Simulation summary

crystal; space group; case; functional; result
Ba2TaMoO6; P4/mmm; -; DFT-r2SCAN; "maximum on-site magnetic moment 1.18 μB; saturation magnetisation μ_0M_s 0.00 T; spin polarization ratio at the Fermi energy (absolute value) 0.00 %; energy by which FM order is favored over the best competing order -386 meV per magnetic atom"
Na2BaCaTa4O12; Immm; -; DFT-r2SCAN; electrical resistivity at 300 K 19.1 μΩ cm
Os3Zr2Sb2; R3m; -; DFT-r2SCAN; calculated smallest direct gap 0.82 eV
Li2Mg3SnB4; P-3m1; (0001) surface; DFT-r2SCAN; surface energy σ 0.74 J/m²
Be4Si3P2Se3; P-4m2; -; DFT-HSE06; "HSE06 Fermi surface complexity factor for electrons 1.7; minimum eigenvalue of the electron effective mass tensor at the HSE06 level 0.23 mₑ; HSE06 electron effective mass along the heaviest direction 5.47 mₑ; minimum vertical separation between the two lowest conduction bands near the CBM (HSE06) 0.56 eV; assured electron Fermi-surface complexity factor Nv*K* at the HSE06 level 1.7; assured conduction-band density of states effective mass at the HSE06 level 0.48 mₑ"
In2PS; P-6m2; spin-orbit: if heavy; DFT-r2SCAN; 300 K resistivity of 8-nm-wide square nanowires from r2SCAN, corrected for spin-orbit interaction where applicable 58.0 μΩ cm
LiCs2AsO3(20-1) slab; P21/m; -; DFT-r2SCAN; surface energy σ 0.18 J/m²
ZrGeO4; I41/amd; -; DD-r²SCANH with spin-orbit coupling; calculated energy gap 7.41 eV
S; R-3; (31-42) surface; r²SCAN+rVV10; surface energy σ 0.17 J/m²
In3AsP2; Imm2; wavelength: 670, thickness: 2000, diameter: 20, bias: 3, gap: HSE06, bands: semilocal; HSE06, with r²SCAN's spin-orbit correction; calculated absorber energy bandgap (Eg) in the photodiode 0.93 eV
Sc2O3; C2/m; -; DFT-r2SCAN; net magnetization 0.00 μB per atom
AuInSiTe4; C2; -; r²SCAN+rVV10; κL along the highest-κ direction at 300 K (r2SCAN, BTE) 1.67 W/(m·K)
Y2NF3; P-4m2; -; DFT-r2SCAN; E_f -3.54 eV/atom
FeMn2O3; Cmcm; -; self-consistent phonons (a learned potential corrected by r²SCAN+U, on DFT's structure as the potential relaxed it when warm); "SCPH vibrational Helmholtz free energy at T = 300 K (r2SCAN+U-corrected ML potential) 19.2 meV/atom; volume V at 300 K (SCPH, r2SCAN+U-corrected MLIP) 12.56 Å³ per atom; anharmonicity metric σ calculated by SCPH at 300 K with a potential corrected against r2SCAN+U 0.33"
CuAl4O8H3; R-3m; -; a symmetry test for piezoelectricity; "max. harvester FoM e31,f²/ε 0.0 GPa; hydrostatic charge constant (dh) 0.0 pC/N; maximum shear-mode piezoelectric charge coefficient 0.0 pC/N; k²_max (thickness-shear mode) 0.0 %"
AlPd3Ca3; Cmcm; spin-orbit: if heavy; phonons alone in r²SCAN, at 300 K; "ρph(300 K) from r2SCAN with any SOC correction 22.52 μΩ cm; r2SCAN electron mean free path at 300 K, including any spin-orbit correction 9.3 nm"